r²SCAN+rVV10 run on H2CoO2 [P-3m1] (remark: doubtful: the average over energy may be far from the value at the Fermi level itself, and can even change the other way) finished: density of states N(E) averaged over approximately EF ± 0.2 eV = 1.011 states/eV per atom
r²SCAN+rVV10 run on rock-salt chromium monotelluride, (001) surface, 11.4 Å thin film finished: density of states N(E) averaged over approximately EF ± 0.2 eV = 0.468 states/eV per atom, spin polarization P close to the Fermi level = 100 %, maximum site-projected spin moment = 4.018 Bohr magnetons
PBE run on LuSc2N3 [P-3m1] finished: density of states N(E) averaged over approximately EF ± 0.2 eV = 0.031 states/eV per atom
r2SCAN run on scandium diboride (ScB2), (11-20) film, ~8 Å thick, outermost Sc replaced by Zr finished: density of states N(E) averaged over approximately EF ± 0.2 eV = 0.431 states/eV per atom
PBE run on Ni2GeSi [P2_1/m], (001) surface, 5.7 Å thin film finished: density of states N(E) averaged over approximately EF ± 0.2 eV = 0.560 states/eV per atom
WC run on hafnium nitride (HfN) [P6_3/mmc], (10-10) surface, 10.8 Å thin film finished: density of states N(E) averaged over approximately EF ± 0.2 eV = 0.375 states/eV per atom
optB88-vdW run on IrPtGeSi [Pmn2_1], (100) surface, 7.2 Å thin film finished: density of states N(E) averaged over approximately EF ± 0.2 eV = 0.531 states/eV per atom
PBE run on TiGeSi [F222], (110) surface, 6.4 Å film finished: density of states N(E) averaged over approximately EF ± 0.2 eV = 0.516 states/eV per atom
LDA run on NiZnGa4 [C2/m], (100) surface, 10.0 Å film (remark: doubtful: the k-mesh, or the interpolation on it, may be too coarse) finished: density of states N(E) averaged over approximately EF ± 0.2 eV = 0.405 states/eV per atom
AM05 run on SrCaN [P2/m], (110) surface, 6.3 Å thin film finished: density of states N(E) averaged over approximately EF ± 0.2 eV = 0.425 states/eV per atom
LDA run on CoCu2 [I4/mmm] finished: density of states N(E) averaged over approximately EF ± 0.2 eV = 0.883 states/eV per atom, average Fermi velocity = 3.334 10⁵ m/s, spin polarization P close to the Fermi level = -60.66 %, maximum site-projected spin moment = 1.476 Bohr magnetons
RPBE run on rock-salt zirconium nitride [Fm-3m], (001) surface, 11.5 Å thin film finished: density of states N(E) averaged over approximately EF ± 0.2 eV = 0.350 states/eV per atom
LDA run on Ni2SeS [P-6m2], (11-20) surface, 5.4 Å film finished: density of states N(E) averaged over approximately EF ± 0.2 eV = 0.798 states/eV per atom
LDA run on HfTiGe2Si2 [C2], (100) surface, 4.3 Å thin film finished: density of states N(E) averaged over approximately EF ± 0.2 eV = 0.615 states/eV per atom
r2SCAN run on α′-Ag3In [Pm-3m], (111) surface, 9.6 Å thin film (remark: doubtful) finished: density of states N(E) averaged over approximately EF ± 0.2 eV = 0.390 states/eV per atom
PBEsol run on BaCu2As2 [I4/mmm] finished: density of states N(E) averaged over approximately EF ± 0.2 eV = 0.448 states/eV per atom
PBE run on WMo5 [P2/m] finished: density of states N(E) averaged over approximately EF ± 0.2 eV = 0.581 states/eV per atom
PBEsol+D3(BJ) run on LiAg2Cd [Fm-3m] finished: density of states N(E) averaged over approximately EF ± 0.2 eV = 0.299 states/eV per atom, average Fermi velocity = 11.87 10⁵ m/s
r²SCAN+D3(BJ) run on body-centered tetragonal indium finished: density of states N(E) averaged over approximately EF ± 0.2 eV = 0.417 states/eV per atom, average Fermi velocity = 15.93 10⁵ m/s
r2SCAN run on NaCl-type gadolinium monosulfide, (110) surface, 3.9 Å thin film (remark: not the ground state; doubtful) finished: density of states N(E) averaged over approximately EF ± 0.2 eV = 0.614 states/eV per atom, spin polarization P close to the Fermi level = 47.87 %
r2SCAN run on rock-salt TiN [Fm-3m] finished: density of states N(E) averaged over approximately EF ± 0.2 eV = 0.385 states/eV per atom, average Fermi velocity = 7.632 10⁵ m/s
PBE run on GaAl2 [Immm] finished: density of states N(E) averaged over approximately EF ± 0.2 eV = 0.400 states/eV per atom
PBE run on TiPtSi2 [Pmn2_1], (010) surface, 11.3 Å thin film finished: density of states N(E) averaged over approximately EF ± 0.2 eV = 0.757 states/eV per atom
PBEsol run on Ta2TiC3 [I4/mmm], (110) surface, 8.8 Å thin film finished: density of states N(E) averaged over approximately EF ± 0.2 eV = 0.236 states/eV per atom